According to PBEsol, wurtzite ZnO:Sc with 12.5% cation-site substitution and 6.25% of cation sites vacant for charge compensation (cell and ions relaxed to zero stress, single Zn39Sc6O48 SQS cell) (remark: not checked against measurements) has a longitudinal bulk acoustic wave velocity along the c axis, open circuit of 5.67 km s⁻¹.
According to r2SCAN+rVV10, wurtzite AlN with In on 16.7% of the cation sites and La on 16.7% of the cation sites (stress-free, one quasi-random Al32In8La8N48 cell) has a longitudinal bulk acoustic wave velocity along the c axis, open circuit of 7.77 km s⁻¹.
At the r2SCAN+rVV10 level, wurtzite ZnO with 8.33% Cd on the cation sublattice ((0001) film, in-plane biaxial strain +2%, a single quasi-random Zn44Cd4O48 configuration) (remark: not checked against measurements) shows a longitudinal bulk acoustic wave velocity along the c axis, open circuit of 5.87 km s⁻¹.